Computed values

MoO3 in P-1, wavelength: 355, thickness: 2000, diameter: 50, bias: 3, gap: HSE06, bands: semilocal by AMSET (on r2SCAN's bands) → electron mobility in the photodiode 44.4 cm²/(V s), photodiode hole mobility μh 7.3 cm²/(V s)
Y3CNS in P3m1, wavelength: 850, thickness: 600, diameter: 5, bias: 1.2, gap: HSE06, bands: hse06 by AMSET (on HSE06's bands) → electron mobility in the photodiode 256.8 cm²/(V s), photodiode hole mobility μh 52.2 cm²/(V s)
Ca2TlSbO6 in P2_1/c, wavelength: 266, thickness: 1000, diameter: 30, bias: 2, gap: HSE06, bands: semilocal by AMSET (on r2SCAN's bands) → electron mobility in the photodiode 44.3 cm²/(V s), photodiode hole mobility μh 1.9 cm²/(V s)
zinc indium sulfide in I-4 by AMSET (on r2SCAN's bands) → electron mobility in the photodiode 160.2 cm²/(V s), photodiode hole mobility μh 14.4 cm²/(V s)